Calculated properties

Hg2ZnF8 (P-1) by r²SCAN+rVV10 => ΔE$_{hull}$ 35 meV/atom, cohesive energy 2.57 eV per atom, crystallographic density D$_x$ 7.10 g/cm^3, DFT+SOC formation energy -1.642 eV per atom